Calculated properties

Task: estimate the DD-RSH-CAM result for a tin atom occupying a phosphorus lattice site (Sn_{P}) in c-boron phosphide (remark: this charge state isn't settled).
Answer: distance from the Sn atom to its nearest neighbour, B (charge +1) 2.13 Å and displacement of the Sn atom from the lattice site (charge +1) 0.05 Å